{"compound": "orthorhombic RhPtMo2", "space_group": "Pmm2", "method": "SevenNet-0 (machine-learned potential)", "lowest optical phonon at the zone centre (negative if imaginary) [cm⁻¹]": 63.72}
{"compound": "rhombohedral Cu3Co", "space_group": "R-3m", "method": "EAM (force field)", "lowest optical phonon at the zone centre (negative if imaginary) [cm⁻¹]": 77.94}
{"compound": "Cs2SnHgCl6", "space_group": "R-3", "system": "on the lattice of Cs2SnHgBr6", "method": "PET-OMAD-S (machine-learned potential)", "lowest optical phonon at the zone centre (negative if imaginary) [cm⁻¹]": -33.49}
{"compound": "cubic MoSrBa2O6", "space_group": "Fm-3m", "method": "DFT-PBEsol", "lowest optical phonon at the zone centre (negative if imaginary) [cm⁻¹]": -152.0, "mean electronic relative permittivity": 4.788, "long-wavelength refractive index (mean over directions)": 2.188, "birefringence (extraordinary less ordinary index)": 0.000}
{"compound": "CdHg2Be2Te5", "space_group": "R3m", "method": "DFT-PBEsol", "lowest optical phonon at the zone centre (negative if imaginary) [cm⁻¹]": 16.24}
{"compound": "orthorhombic MnNb5", "space_group": "Cmmm", "method": "DFT-PBEsol", "lowest optical phonon at the zone centre (negative if imaginary) [cm⁻¹]": 126.7}
{"compound": "rocksalt InSe", "system": "under biaxial strain of +2.25% in the (001) plane, other dimensions fixed", "method": "DFT-HSE06", "lowest optical phonon at the zone centre (negative if imaginary) [cm⁻¹]": 56.71}
{"compound": "BeCdSeTe", "space_group": "Pmm2", "method": "optPBE-vdW", "lowest optical phonon at the zone centre (negative if imaginary) [cm⁻¹]": 63.29}
{"compound": "Zn5S2Se3", "space_group": "R-3m", "method": "DFT-PBEsol", "lowest optical phonon at the zone centre (negative if imaginary) [cm⁻¹]": -66.75}
{"compound": "B19 IrW", "system": "-0.8% biaxial strain parallel to (001)", "method": "DFT-PBEsol", "lowest optical phonon at the zone centre (negative if imaginary) [cm⁻¹]": 108.0}
{"compound": "tetragonal CuTiHf", "space_group": "I4mm", "system": "uniaxial strain ε = +1.5% along [100]", "method": "PET-OMat-S (machine-learned potential)", "lowest optical phonon at the zone centre (negative if imaginary) [cm⁻¹]": 132.4}
{"compound": "RbK3Zn2As2H2", "space_group": "Pm", "system": "-1.2% uniaxial strain along [001]", "method": "DFT-PBEsol", "lowest optical phonon at the zone centre (negative if imaginary) [cm⁻¹]": 47.87, "mean electronic relative permittivity": 6.000, "long-wavelength refractive index (mean over directions)": 2.450}
{"compound": "tetragonal RhTa2Si2", "space_group": "P4/mbm", "method": "PET-OMat-S (machine-learned potential)", "remark": "doubtful: it relaxed to a cell whose proportions differ from the given one's by over 8%", "lowest optical phonon at the zone centre (negative if imaginary) [cm⁻¹]": 31.49}
{"compound": "monoclinic WOBr3", "space_group": "C2/m", "system": "uniaxial strain ε = +1% along [100]", "method": "rVV10", "lowest optical phonon at the zone centre (negative if imaginary) [cm⁻¹]": 32.38}
{"compound": "HgGeCl6", "space_group": "R-3", "method": "PET-MAD-S 1.6+D3(BJ) (machine-learned potential)", "lowest optical phonon at the zone centre (negative if imaginary) [cm⁻¹]": 34.89}
{"compound": "rhombohedral AlPtSr2", "space_group": "R3m", "system": "uniaxial strain ε = -1% along [11-20]", "method": "MACE-MPA-0 (machine-learned potential)", "lowest optical phonon at the zone centre (negative if imaginary) [cm⁻¹]": 72.94}
{"compound": "tetragonal AgLuOSe", "space_group": "P4/nmm", "method": "DFT-PBEsol", "lowest optical phonon at the zone centre (negative if imaginary) [cm⁻¹]": 26.90}
{"compound": "AuZn", "space_group": "P-6m2", "system": "on the lattice of AuAl", "method": "PET-OMAD-S (machine-learned potential)", "lowest optical phonon at the zone centre (negative if imaginary) [cm⁻¹]": 141.2}
{"compound": "rhombohedral Sn4PdCo2", "space_group": "R-3m", "method": "DFT-r2SCAN", "lowest optical phonon at the zone centre (negative if imaginary) [cm⁻¹]": 91.38}
{"compound": "CsRbSrS2O8", "space_group": "R3m", "method": "SevenNet-l3i5 (machine-learned potential)", "lowest optical phonon at the zone centre (negative if imaginary) [cm⁻¹]": -47.60}
{"compound": "tetragonal In2Cu2Pt2TiZr", "space_group": "P-4m2", "method": "MACE-MPA-0 (machine-learned potential)", "lowest optical phonon at the zone centre (negative if imaginary) [cm⁻¹]": -38.73}
{"compound": "hexagonal TaC", "space_group": "P-62m", "system": "fixed TaN cell", "method": "DFT-r2SCAN", "lowest optical phonon at the zone centre (negative if imaginary) [cm⁻¹]": 93.37}
{"compound": "rhombohedral Ag2LaMg", "space_group": "R-3m", "method": "WC", "lowest optical phonon at the zone centre (negative if imaginary) [cm⁻¹]": 86.16}
{"compound": "cubic CoRhReSi", "space_group": "F-43m", "system": "fixed MnRhCoSi cell", "method": "HISS", "lowest optical phonon at the zone centre (negative if imaginary) [cm⁻¹]": 225.8}
{"compound": "Ba2WO5", "space_group": "Pnma", "method": "DFT-PBEsol", "lowest optical phonon at the zone centre (negative if imaginary) [cm⁻¹]": 42.18, "mean electronic relative permittivity": 4.646, "long-wavelength refractive index (mean over directions)": 2.155}
{"compound": "tetragonal CoInCu2Se4", "space_group": "I-42m", "method": "DFT-r2SCAN", "lowest optical phonon at the zone centre (negative if imaginary) [cm⁻¹]": 66.24}
{"compound": "cubic CuAgSb", "space_group": "F-43m", "method": "PET-OMat-S (machine-learned potential)", "lowest optical phonon at the zone centre (negative if imaginary) [cm⁻¹]": 102.7}
{"compound": "rhombohedral AlBiSb2S6", "space_group": "R3m", "method": "SevenNet-l3i5+D3(BJ) (machine-learned potential)", "lowest optical phonon at the zone centre (negative if imaginary) [cm⁻¹]": 27.99}
{"compound": "cubic SnIrHfLi", "space_group": "F-43m", "method": "DFT-r2SCAN", "lowest optical phonon at the zone centre (negative if imaginary) [cm⁻¹]": 148.6, "mean electronic relative permittivity": 14.88, "long-wavelength refractive index (mean over directions)": 3.857, "birefringence (extraordinary less ordinary index)": 0.000}
{"compound": "monoclinic Cu2AuPtPd", "space_group": "Cm", "system": "at 10 GPa", "method": "DFT-r2SCAN", "lowest optical phonon at the zone centre (negative if imaginary) [cm⁻¹]": 105.9}
{"compound": "orthorhombic LaBrI2", "space_group": "Cmcm", "method": "optB88-vdW", "lowest optical phonon at the zone centre (negative if imaginary) [cm⁻¹]": 48.39}
{"compound": "tetragonal In2Ni3W", "space_group": "P4/mmm", "method": "DFT-PBEsol", "lowest optical phonon at the zone centre (negative if imaginary) [cm⁻¹]": 79.92}